First-principles data

When the reaction [C6H5N]H* + Ru(EtCp)2 → [C6H5N]Ru(EtCp)* + EtCpH (Ru(EtCp)2 = bis(ethylcyclopentadienyl)ruthenium) at a full inhibitor layer of aniline (bound by aniline → C6H6N* + ½ H2; 2.0 per nm²), less one molecule per cell, on Co (0001), bare (1.47 nm² slab cell, gas phase at 10 Pa) is calculated with transition-state theory on optB88-vdW//r²SCAN+rVV10 (remark: not checked against measurements; with estimated vibrations), the log10 of the net turnover frequency in s⁻¹ at 150 °C, neglecting competing reactions is -12.9, the log10 of the net turnover frequency in s⁻¹ at 250 °C, neglecting competing reactions is -10.7 and the log10 of the net turnover frequency in s⁻¹ at 350 °C, neglecting competing reactions is -9.1.
We ran transition-state theory on optB88-vdW//r²SCAN+rVV10 on the reaction BuSH → SH* + C4H9* (BuSH = butanethiol) on Cu (110), bare (1.08 nm² slab cell, gas phase at 10 Pa) (remark: r2SCAN+rVV10 missed its lab check on sticking probabilities; the product can fall back, so it assumes a further step that takes 1 s; with estimated vibrations) and found that its log10 of the net turnover frequency in s⁻¹ at 150 °C, neglecting competing reactions is 0.3, its log10 of the net turnover frequency in s⁻¹ at 250 °C, neglecting competing reactions is 0.2, its log10 of the net turnover frequency in s⁻¹ at 350 °C, neglecting competing reactions is -0.6 and its log10 of the net turnover frequency in s⁻¹ at 450 °C, neglecting competing reactions is -2.3.
When the reaction Hf(MeCp)2Me2 → Hf(MeCp)2Me* + Me* (Hf(MeCp)2Me2 = dimethylbis(methylcyclopentadienyl)hafnium) on hydroxylated monoclinic ZrO2(-111) facet bearing 4.5 bridging OH groups per square nanometer (1.33 nm² slab cell, gas phase at 10 Pa) is calculated with transition-state theory on ωB97M-V//r²SCAN+rVV10 (remark: r2SCAN+rVV10 missed its lab check on sticking probabilities; the product can fall back, so it assumes a further step that takes 1 s; with estimated vibrations), the log10 of the net turnover frequency in s⁻¹ at 150 °C, neglecting competing reactions is 1.9, the log10 of the net turnover frequency in s⁻¹ at 250 °C, neglecting competing reactions is -1.2, the log10 of the net turnover frequency in s⁻¹ at 350 °C, neglecting competing reactions is -3.4 and the log10 of the net turnover frequency in s⁻¹ at 450 °C, neglecting competing reactions is -5.0.
We ran transition-state theory on optB88-vdW//r²SCAN+rVV10 on the reaction Hf(NMe2)4 → C8H23HfN4* + H* (by C-H scission; Hf(NMe2)4 = tetrakis(dimethylamido)hafnium) at a full inhibitor layer of isopropanol (bound by iPrOH → C3H7O* + ½ H2; 4.0 per nm²) on W (110), bare (1.48 nm² slab cell, gas phase at 10 Pa) (remark: not checked against measurements; assumes that the H is carried off; other bonds change too; with estimated vibrations) and found that its log10 of the net turnover frequency in s⁻¹ at 150 °C, neglecting competing reactions is -14.5, its log10 of the net turnover frequency in s⁻¹ at 250 °C, neglecting competing reactions is -13.0 and its log10 of the net turnover frequency in s⁻¹ at 350 °C, neglecting competing reactions is -12.0.
We ran transition-state theory on r²SCAN+rVV10 on the reaction N-H* + SiH3(NiPr2) → N-SiH2(NiPr2)* + H2 (SiH3(NiPr2) = (diisopropylamino)silane) on a-Si3N4 with 4.3 NH2/nm² and 4.3 NH/nm² (1.16 nm² slab cell, gas phase at 10 Pa) (remark: this method missed its lab check on sticking probabilities; a lower path may exist; its edge-sharing tetrahedra may be unusually reactive; one patch of a glass that a learned potential made; the slab has a lower form; with estimated vibrations) and found that its log10 of the net turnover frequency in s⁻¹ at 150 °C, neglecting competing reactions is -10.3, its log10 of the net turnover frequency in s⁻¹ at 250 °C, neglecting competing reactions is -9.0, its log10 of the net turnover frequency in s⁻¹ at 350 °C, neglecting competing reactions is -8.0 and its log10 of the net turnover frequency in s⁻¹ at 450 °C, neglecting competing reactions is -7.3.
When the reaction SiHCl3 → SiHCl2* + Cl* (opening one of the surface's Si-Si bonds) on Si(100)-2×1:Cl, with a single Cl on every dimer atom (1.18 nm² slab cell, gas phase at 10 Pa) is calculated with transition-state theory on optB88-vdW//r²SCAN+rVV10 (remark: r2SCAN+rVV10 missed its lab check on sticking probabilities; a higher saddle may lie on the way; an unconfirmed saddle; the product can fall back, so it assumes a further step that takes 1 s; with estimated vibrations), the log10 of the net turnover frequency in s⁻¹ at 150 °C, neglecting competing reactions is -34.2, the log10 of the net turnover frequency in s⁻¹ at 250 °C, neglecting competing reactions is -29.1, the log10 of the net turnover frequency in s⁻¹ at 350 °C, neglecting competing reactions is -26.5 and the log10 of the net turnover frequency in s⁻¹ at 450 °C, neglecting competing reactions is -24.7.
When the reaction Hf(NEtMe)4 → Hf(NEtMe)3* + NEtMe* (Hf(NEtMe)4 = tetrakis(ethylmethylamido)hafnium) at a full inhibitor layer of ethanol (bound by EtOH → C2H5O* + ½ H2; 5.7 per nm²) on bare Ru(0001) (1.57 nm² cell, gas at 10 Pa) is calculated with transition-state theory on optB88-vdW//r²SCAN+rVV10 (remark: not checked against measurements; a product has no bond to the surface, and might desorb; an unconfirmed saddle; includes a rearrangement of the surface; the inhibitors move aside, over an unknown barrier; with estimated vibrations), the log10 of the net turnover frequency in s⁻¹ at 150 °C, neglecting competing reactions is -24.0, the log10 of the net turnover frequency in s⁻¹ at 250 °C, neglecting competing reactions is -20.8 and the log10 of the net turnover frequency in s⁻¹ at 350 °C, neglecting competing reactions is -18.5.
When the reaction [C4H12NSi]* + Ru(tmm)(CO)3 → [C4H12NSi]Ru(tmm)(CO)2* + CO (Ru(tmm)(CO)3 = tricarbonyl(trimethylenemethane)ruthenium) at a full inhibitor layer of bis(dimethylamino)dimethylsilane (bound by SiMe2(NMe2)2 + H* → SiC4H12N* + C2H7N; 1.8 per nm²), less one molecule per cell, on amorphous Al2O3 with 7.2 OH/nm² (1.11 nm² slab cell, gas phase at 10 Pa) is calculated with transition-state theory on HSE06-D3(BJ)//r²SCAN+rVV10 (remark: not checked against measurements; an unconfirmed saddle; one patch of a glass that a learned potential made; the slab has a lower form; with estimated vibrations), the log10 of the net turnover frequency in s⁻¹ at 150 °C, neglecting competing reactions is -16.9, the log10 of the net turnover frequency in s⁻¹ at 250 °C, neglecting competing reactions is -13.7 and the log10 of the net turnover frequency in s⁻¹ at 350 °C, neglecting competing reactions is -11.5.
We ran transition-state theory on rev-vdW-DF2//r²SCAN+rVV10 on the reaction [C2H3O2]* + RuCp2 → C5H5* + [C2H3O2]Ru(C5H5)* (RuCp2 = bis(cyclopentadienyl)ruthenium) at a full inhibitor layer of acetic acid (bound by AcOH → C2H3O2* + ½ H2; 5.6 per nm²) on clean (100)-oriented TiN surface (1.78 nm² slab cell, gas phase at 10 Pa) (remark: not checked against measurements; from a constrained structure, not a true saddle; the final products' energy is unknown; with estimated vibrations) and found that its log10 of the net turnover frequency in s⁻¹ at 150 °C, neglecting competing reactions is -44.0, its log10 of the net turnover frequency in s⁻¹ at 250 °C, neglecting competing reactions is -35.5 and its log10 of the net turnover frequency in s⁻¹ at 350 °C, neglecting competing reactions is -29.7.
We ran transition-state theory on rev-vdW-DF2//r²SCAN+rVV10 on the reaction O-H* + MoO2Br2 → O-MoO2Br* + HBr at a full inhibitor layer of acetic acid (bound by AcOH + OH* → C2H3O2* + H2O; 3.4 per nm²), less one molecule per cell, on amorphous SiO2 with 4.1 OH/nm² (1.45 nm² slab cell, gas phase at 10 Pa) (remark: not checked against measurements; one patch of a glass that a learned potential made; the slab has a lower form; with estimated vibrations) and found that its log10 of the net turnover frequency in s⁻¹ at 250 °C, neglecting competing reactions is -2.4, its log10 of the net turnover frequency in s⁻¹ at 400 °C, neglecting competing reactions is -2.1 and its log10 of the net turnover frequency in s⁻¹ at 550 °C, neglecting competing reactions is -1.8.
We ran transition-state theory on optB88-vdW//r²SCAN+rVV10 on the reaction MoCl5 → MoCl4* + Cl* at a full inhibitor layer of butylphosphonic acid (bound by BuPO3H2 → PC4H10O3* + ½ H2; 5.9 per nm²) on Mo (110), bare (1.54 nm² slab cell, gas phase at 10 Pa) (remark: not checked against measurements; each molecule is taken to wait as the bound ion; from a constrained structure, not a true saddle; the adsorbed precursor is ionized, so this holds only at about one per cell; the final products' energy is unknown; with estimated vibrations) and found that its log10 of the net turnover frequency in s⁻¹ at 250 °C, neglecting competing reactions is -66.5, its log10 of the net turnover frequency in s⁻¹ at 400 °C, neglecting competing reactions is -51.3 and its log10 of the net turnover frequency in s⁻¹ at 550 °C, neglecting competing reactions is -42.1.
When the reaction GeH4 → GeH3* + H* on pristine Si0.5Ge0.5(100) with tilted dimers in a p(2×2) arrangement (1.22 nm² slab cell, gas phase at 10 Pa) is calculated with transition-state theory on HSE06-D3(BJ)//r²SCAN+rVV10 (remark: r2SCAN+rVV10 missed its lab check on sticking probabilities; a by-product's leaving isn't counted; a lower path may exist; one random arrangement of the alloy; the product can fall back, so it assumes a further step that takes 1 s), the log10 of the net turnover frequency in s⁻¹ at 150 °C, neglecting competing reactions is 2.3, the log10 of the net turnover frequency in s⁻¹ at 250 °C, neglecting competing reactions is 2.1, the log10 of the net turnover frequency in s⁻¹ at 350 °C, neglecting competing reactions is 2.1 and the log10 of the net turnover frequency in s⁻¹ at 450 °C, neglecting competing reactions is 1.5.